1. tetragonal SnSiO4 in P-421m: PBE+D3 mean electron mass 0.26 electron masses
2. tetragonal SiGe in I-4m2, -1.6% biaxial strain in the (001) plane: GLLB-SC mean electron mass 0.27 electron masses